We ran r2SCAN+rVV10 on the (10-1) surface of HgAs2 (C2/m) (ending in Hg over As) and found that its work function is 4.63 eV.